First-principles data

[PBEsol] hexagonal intermetallic Sc₃Pt₂Sn₃ (P6̄2m): mean atomic volume = 20 A^3/atom
[PBEsol] monoclinic intermetallic Ti₃NbAl₈ (Cm): mean atomic volume = 16 A^3/atom